According to r2SCAN+U, InCuRbF6 in Imma has a calculated band gap of 2.91 eV. At the HSE06 level, Cu2TlNaF8 in I422 shows a calculated band gap of 4.31 eV. At the HSE06 level, ScK3Si2O7 in P63/mmc shows a calculated band gap of 5.25 eV. According to HSE06, C4H4BrN2NaO3 in C2/c has a calculated band gap of 4.47 eV. According to HSE06, Ni2Mg2Ge in Immm has a calculated band gap of 0.00 eV. According to HSE06, Li4Dy3BiS8 in R-3m (remark: 4f levels left out) has a calculated band gap of 2.80 eV. According to HSE06, In2CaSe4 in Cmcm has a calculated band gap of 0.84 eV. At the r²SCAN level, Fe5MoTa6 in Cmmm shows a calculated band gap of 0.00 eV. According to r²SCAN, WCdSr2O6 in P21/c has a calculated band gap of 3.66 eV. At the HSE06 level, Ca3Ce2ThAs6 in C2/m shows a calculated band gap of 0.94 eV. At the HSE06 level, CrCoTe2 in P21/c shows a calculated band gap of 0.22 eV. According to HSE06, manganese antimony telluride (MnSb2Te4) in C2/m has a calculated band gap of 0.99 eV. According to HSE06, PuSrLiSe3 in P21/m has a calculated band gap of 1.64 eV. According to HSE06, SrBiO(BO3) in C2/m has a calculated band gap of 3.99 eV. According to HSE06, CaHgSi in Cmcm has a calculated band gap of 0.00 eV. According to HSE06, C15H14N2O4 in C2/c has a calculated band gap of 4.67 eV.